Simulation summary

| Crystal | Symmetry | Case | Theory | Remark | Result |
|---|---|---|---|---|---|
| Pd4CuIn | C2/m | - | r2SCAN | - | volume-normalized absorption cross section of a small nanosphere in water (400–700 nm) 21 μm²/μm³; volume-normalized absorption cross section of a small nanosphere in water (700–1350 nm) 5.4 μm²/μm³ |
| PbBi2O6 | P42/mnm | - | r2SCAN | - | volume-normalized absorption cross section of a small nanosphere in water (400–700 nm) 9.9 μm²/μm³; volume-normalized absorption cross section of a small nanosphere in water (700–1350 nm) 14 μm²/μm³ |
| Hf2CuAs | P21/m | - | r2SCAN | metallic, and in good metals electrons carry most of the heat | B/G ratio 1.74; longitudinal sound velocity 4.78 km/s; shear wave velocity 2.73 km/s; average sound speed v_avg 3.03 km/s; characteristic Debye temperature Θ 349 K; amorphous limit of the lattice thermal conductivity 0.85 W m-1 K-1 |
| Ca2PtCuN | P4/mmm | - | r2SCAN | - | N(E_F) 0.096 per eV per atom |
| (NO2)OsF6 | Cmmm | - | r2SCAN+rVV10 | - | b-axis electron effective mass 6.8 m₀; effective electron mass in the a direction 7.3 m₀ |
| MoMnFe | R-3m | - | r2SCAN | - | electron occupation of the 4d subshell per molybdenum atom 5.4; occupied Mo 4d band center relative to the Fermi level -2.36 eV; electron occupation of the 3d subshell per manganese atom 5.7; occupied Mn 3d band center relative to the Fermi level -2.83 eV; electron occupation of the 3d subshell per iron atom 6.8; occupied Fe 3d band center relative to the Fermi level -2.61 eV |
| TaV3Ru4 | R-3m | Mössbauer hyperfine parameters of 99Ru | r2SCAN | - | ⟨δ⟩ relative to Ru metal 0.02 mm/s |
| TiPt7Ge2 | I4/mmm | - | r2SCAN | - | DOS(E_F) (with SOC) 0.35 per eV per atom |
| ordered HgSe0.5S0.5 | I-42d | - | r2SCAN+rVV10 | - | mean net atomic charge of Hg from Bader analysis 0.51 e; mean net atomic charge of Se from Bader analysis -0.44 e; mean net atomic charge of S from Bader analysis -0.58 e |
| Sr8MgMn6O20 | P1 | - | r2SCAN+U | - | total magnetic moment per atom 0.00 μ_B/atom |
| Cs2Li2NiF6 | C2/m | - | r2SCAN+U shifted to the HSE06 gap | - | long-wavelength limit of the optical refractive index n_∞ 1.53; optical permittivity ε_opt 2.35; RI at 589 nm 1.54; double refraction at long wavelengths 0.014; Δn at 589 nm 0.015; Abbe number (ν_d) 83 |
| Rb4TlBr6 | P4/mnc | - | r2SCAN+rVV10 | - | real part of the dielectric function at 633 nm 2.1; imaginary part of the relative permittivity at 633 nm 1.1 |